crystal  space group  case  method  remark  result
barium tetratitanate  Pmmn, no. 59  -  r2SCAN meta-GGA  doubtful  m_h* (harmonic average over directions) 2.727 m_0
Cs2BiSbO4  C2, no. 5  -  GGA-PBEsol  -  m_h* (harmonic average over directions) 3.532 m_0
IrSbP  P21/c  -  mBJ  -  m_h* (harmonic average over directions) 0.339 m_0
Pb2ZnS2Se  Cmc21, no. 36  -1% biaxial strain in the (001) plane  GGA-PBEsol  -  m_h* (harmonic average over directions) 0.856 m_0; strain energy per atom 1.469 meV/atom; mean in-plane normal stress in the tension-positive convention -0.798 GPa
lanthanum zirconate  C2/m, no. 12  +3% biaxial strain in the (001) plane  GGA-PBEsol  doubtful  m_h* (harmonic average over directions) 1.791 m_0
CdZnGeSe4  I-4, no. 82  -4.5% biaxial strain in the (001) plane  HSE06 hybrid DFT  doubtful  m_h* (harmonic average over directions) 0.695 m_0
MgGaAlS3Se  Cm  -  SOGGA  doubtful  m_h* (harmonic average over directions) 1.247 m_0
Pb2MgSeTe2  I4/mmm  -  GGA-PBEsol  doubtful  m_h* (harmonic average over directions) 0.125 m_0